Computed values

Formula; System; Functional; Remark; Result
elementary step RhCl(CO)* → RhCl* + CO* on RhAl(110) with mixed Al/Rh termination; -; harmonic transition-state theory on optB88-vdW//rev-vdW-DF2; the same calculation in rev-vdW-DF2 missed its lab check on barriers; "lg(k_fwd/s⁻¹) at 200 °C 3.6; lg(k_fwd/s⁻¹) at 300 °C 5.3; lg(k_fwd/s⁻¹) at 400 °C 6.4; log10 of the reverse rate constant in s⁻¹ at 300 °C, per site at unit coverages 9.7"
CHNH2(a) → CNH2(a) + H(a) on the Si-terminated (112) face of the tetragonal polymorph of MoSi2; -; harmonic transition-state theory on r2SCAN+rVV10//rev-vdW-DF2; "the same calculation in rev-vdW-DF2 missed its lab check on barriers; the surface itself rearranges"; "lg(k_fwd/s⁻¹) at 200 °C 3.7; lg(k_fwd/s⁻¹) at 300 °C 5.5; lg(k_fwd/s⁻¹) at 400 °C 6.7"
*CH3CCHC → *CH2CCHC + *H over Ru(10-15); -; harmonic transition-state theory on optB88-vdW//rev-vdW-DF2; the same calculation in rev-vdW-DF2 missed its lab check on barriers; "lg(k_fwd/s⁻¹) at 200 °C 7.6; lg(k_fwd/s⁻¹) at 300 °C 8.5; lg(k_fwd/s⁻¹) at 400 °C 9.1; log10 of the reverse rate constant in s⁻¹ at 300 °C, per site at unit coverages 7.4"
the reaction CHOH* → COH* + H* on Ni/Si-terminated NiSi(010) (axes b < a < c); -; harmonic transition-state theory on optB88-vdW//rev-vdW-DF2; the same calculation in rev-vdW-DF2 missed its lab check on barriers; "lg(k_fwd/s⁻¹) at 200 °C 4.0; lg(k_fwd/s⁻¹) at 300 °C 5.7; lg(k_fwd/s⁻¹) at 400 °C 7.0; log10 of the reverse rate constant in s⁻¹ at 300 °C, per site at unit coverages 6.9"
reaction Ni(tmeda)Cl* + AlH3Cl* → NiH(tmeda)Cl* + AlH2Cl* on Al/Ni-terminated NiAl(110); tmeda: tetramethylethylenediamine; harmonic transition-state theory on RPBE//rev-vdW-DF2; "the path may rise further; only an estimate, as no saddle converged; further bonds break past the saddle"; "log10 k_fwd (s⁻¹ per site, unit coverages) at 200 °C -8.2; log10 k_fwd (s⁻¹ per site, unit coverages) at 300 °C -4.4; log10 k_fwd (s⁻¹ per site, unit coverages) at 400 °C -1.7; log10 of the reverse rate constant in s⁻¹ at 300 °C, per site at unit coverages -7.5"
reaction Ta(N(CH3)2)2(NH3)* → Ta(N(CH3)2)(NH3)* + N(CH3)2* on N-terminated ε-TaN(10-11); -; harmonic transition-state theory on r2SCAN+rVV10//rev-vdW-DF2; "the same calculation in rev-vdW-DF2 missed its lab check on barriers; close to its periodic image, so may depend on the cell's size"; "lg(k_fwd/s⁻¹) at 200 °C 4.3; lg(k_fwd/s⁻¹) at 300 °C 5.9; lg(k_fwd/s⁻¹) at 400 °C 7.1; log10 of the reverse rate constant in s⁻¹ at 300 °C, per site at unit coverages 3.5"
surface reaction HCOOH_ads → CHOH_ads + O_ads on Mo(110) with 10.7 × 10¹⁴ cm⁻² of preadsorbed O; in-plane cell area 1.12 nm²; harmonic transition-state theory on r2SCAN+rVV10//rev-vdW-DF2; "the same calculation in rev-vdW-DF2 missed its lab check on clean surfaces' barriers; the layer rearranges into a lower form than its reference; the layer has a lower arrangement that the search missed; the barrier may be far too high, as the path may not begin at the reactant's lowest pose; counts from the reactant's rearranged layer; the top may be too high, as its layer is in a higher form than the reactant's"; "lg(k_fwd/s⁻¹) at 200 °C -0.4; lg(k_fwd/s⁻¹) at 300 °C 1.8; lg(k_fwd/s⁻¹) at 400 °C 3.4"
the reaction cyclo[C(CH2CH3)(O)CHCHCHCH]* → CH3CH2C(O)CHCHCHCH* on Rh(111); -; harmonic transition-state theory on rev-vdW-DF2; this method missed its lab check on barriers; "lg(k_fwd/s⁻¹) at 200 °C 7.1; lg(k_fwd/s⁻¹) at 300 °C 8.2; lg(k_fwd/s⁻¹) at 400 °C 9.0; log10 of the reverse rate constant in s⁻¹ at 300 °C 3.8"
dissociation of adsorbed SiHI2 into SiHI* and I* on Si-terminated NiSi2(111); -; harmonic transition-state theory on rev-vdW-DF2; this method missed its lab check on barriers; "lg(k_fwd/s⁻¹) at 200 °C 7.1; lg(k_fwd/s⁻¹) at 300 °C 8.0; lg(k_fwd/s⁻¹) at 400 °C 8.7; log10 of the reverse rate constant in s⁻¹ at 300 °C, per site at unit coverages 7.0"
reaction between adsorbed Ti(N(CH3)2)(NH) and adsorbed atomic hydrogen giving adsorbed Ti(NH) and HN(CH3)2 on the (100) surface of TiN terminated by nitrogen and titanium; -; harmonic transition-state theory on RPBE//rev-vdW-DF2; "the saddle is only one stage's, and another may be higher; DFT didn't follow the whole path"; "log10 k_fwd (s⁻¹ per site, unit coverages) at 200 °C -0.7; log10 k_fwd (s⁻¹ per site, unit coverages) at 300 °C 1.8; log10 k_fwd (s⁻¹ per site, unit coverages) at 400 °C 3.5; log10 of the reverse rate constant in s⁻¹ at 300 °C, per site at unit coverages 10.0"
NO* + * → N* + O* on Ir(111), with * a surface site; -; harmonic transition-state theory on r2SCAN+rVV10//rev-vdW-DF2; the same calculation in rev-vdW-DF2 missed its lab check on barriers; "lg(k_fwd/s⁻¹) at 200 °C -0.4; lg(k_fwd/s⁻¹) at 300 °C 1.9; lg(k_fwd/s⁻¹) at 400 °C 3.5; log10 of the reverse rate constant in s⁻¹ at 300 °C, per site at unit coverages -8.8"
CCHCCHCO* → CHCCHC* + CO* on Co(0001); -; harmonic transition-state theory on r2SCAN+rVV10//rev-vdW-DF2; "the same calculation in rev-vdW-DF2 missed its lab check on barriers; its magnetic state may differ from rev-vdW-DF2's"; "lg(k_fwd/s⁻¹) at 200 °C 6.6; lg(k_fwd/s⁻¹) at 300 °C 7.9; lg(k_fwd/s⁻¹) at 400 °C 8.7"
the reaction CH3CCH3* → CH3CCH2* + H* on Si-terminated tetragonal WSi2(112); -; harmonic transition-state theory on r2SCAN+rVV10//rev-vdW-DF2; the same calculation in rev-vdW-DF2 missed its lab check on barriers; "lg(k_fwd/s⁻¹) at 200 °C 5.8; lg(k_fwd/s⁻¹) at 300 °C 7.2; lg(k_fwd/s⁻¹) at 400 °C 8.2; log10 of the reverse rate constant in s⁻¹ at 300 °C, per site at unit coverages 2.2"
dissociation of adsorbed NbBr2 into NbBr* and Br* on Si-terminated NbSi2(10-12); -; harmonic transition-state theory on optB88-vdW//rev-vdW-DF2; "the same calculation in rev-vdW-DF2 missed its lab check on barriers; the surface itself rearranges"; "lg(k_fwd/s⁻¹) at 200 °C 9.0; lg(k_fwd/s⁻¹) at 300 °C 9.7; lg(k_fwd/s⁻¹) at 400 °C 10.2"
surface step NH3* + I* ⟶ NH2* + HI* on θ-CuAl2(001) terminated by Al; -; harmonic transition-state theory on optB88-vdW//rev-vdW-DF2; "the same calculation in rev-vdW-DF2 missed its lab check on barriers; the barrier may be too low, as DFT didn't follow the whole path; a lower minimum lies just before the saddle"; "log10 k_fwd (s⁻¹ per site, unit coverages) at 200 °C -2.0; log10 k_fwd (s⁻¹ per site, unit coverages) at 300 °C 0.9; log10 k_fwd (s⁻¹ per site, unit coverages) at 400 °C 2.9"
the reaction SiCl2I* → SiClI* + Cl* on Ru/Si-terminated CsCl-type RuSi(110); -; harmonic transition-state theory on rev-vdW-DF2; "this method missed its lab check on barriers; the saddle has no imaginary mode on a rigid slab"; "lg(k_fwd/s⁻¹) at 200 °C 4.7; lg(k_fwd/s⁻¹) at 300 °C 6.2; lg(k_fwd/s⁻¹) at 400 °C 7.2; log10 of the reverse rate constant in s⁻¹ at 300 °C, per site at unit coverages 11.2"